Calculated properties

crystal & space group & method & result \\
\hline
ordered Sr$_{0.5}$Ca$_{0.5}$Te$_{2}$ & P4/nbm & r²SCAN+rVV10 & elastic constant (C11) 67.5 GPa; elastic constant (C12) 45.1 GPa; elastic constant (C13) 18.2 GPa; elastic constant (C33) 61.0 GPa; elastic constant (C44) 22.8 GPa; elastic constant (C66) 49.0 GPa \\
LaAsO$_{3}$ & P2$_{1}$/m & r²SCAN & elastic constant (C11) 198 GPa; elastic constant (C12) 64.1 GPa; elastic constant (C13) 74.4 GPa; elastic constant (C22) 183 GPa; elastic constant (C23) 62.3 GPa; elastic constant (C33) 191 GPa \\